Computed values

We ran ωB97M-V//ωB97X-D3(BJ) on removal of one neutral chlorine atom from GeF₃Cl⁺ in vacuum to leave GeF₃⁺ (remark: not checked against measurements) and found that its ΔE_diss(0 K) is 1.41 eV. We ran ωB97M-V//ωB97X-D3(BJ) on the gas-phase dissociation ZrF2(NMe2)⁻ → ZrF2 + NMe2⁻ (remark: not checked against measurements; a ground state's spin is unsure) and found that its ΔE_diss(0 K) is 4.22 eV. When loss of F⁻ from gaseous ZrF₂(NH₂)⁻ to give ZrF(NH₂) is calculated with ωB97M-V//ωB97X-D3(BJ) (remark: not checked against measurements; a ground state's spin is unsure), the ΔE_diss(0 K) is 4.32 eV. When MnO⁻ formation by gas-phase elimination of atomic F from MnOF⁻ is calculated with ωB97M-V//ωB97X-D3(BJ) (remark: not checked against measurements), the ΔE_diss(0 K) is 5.72 eV. We ran ωB97M-V//ωB97X-D3(BJ) on the gas-phase release of a singly charged hydrogen cation from GeHF₂⁺ to form GeF₂ (remark: not checked against measurements) and found that its ΔE_diss(0 K) is 5.42 eV. We ran ωB97M-V//ωB97X-D3(BJ) on GeCl⁻ formation by gas-phase elimination of atomic I from GeClI⁻ (remark: not checked against measurements) and found that its ΔE_diss(0 K) is 3.11 eV. We ran ωB97M-V//ωB97X-D3(BJ) on the gas-phase dissociation ZrCpH3⁺ (rearranged) → ZrH3⁺ + Cp (remark: not checked against measurements) and found that its ΔE_diss(0 K) is 4.83 eV. When loss of O⁻ from gaseous ScOBr⁻ to give ScBr is calculated with ωB97M-V//ωB97X-D3(BJ) (remark: not checked against measurements; unsure, as CCSD(T) disagrees; a ground state's spin is unsure), the ΔE_diss(0 K) is 6.86 eV. We ran ωB97M-V//ωB97X-D3(BJ) on the loss of neutral CO from gas-phase Au(CO)⁻ to give Au⁻ (remark: not checked against measurements) and found that its ΔE_diss(0 K) is 0.10 eV. We ran ωB97M-V//ωB97X-D3(BJ) on the gas-phase dissociation Sb(OH)⁺ → Sb⁺ + OH (remark: not checked against measurements; an atom's spin-orbit lowering may be too small) and found that its ΔE_diss(0 K) is 3.70 eV. When As(OH)₂⁺ → As(OH)⁺ + OH (gas phase) is calculated with ωB97M-V//ωB97X-D3(BJ) (remark: not checked against measurements), the ΔE_diss(0 K) is 4.40 eV. We ran ωB97M-V//ωB97X-D3(BJ) on the gas-phase dissociation CF3CHFCF3⁻ (much stretched) → CF3CHCF3⁻ + F (parent molecule: 1,1,1,2,3,3,3-heptafluoropropane) (remark: not checked against measurements) and found that its ΔE_diss(0 K) is 2.17 eV.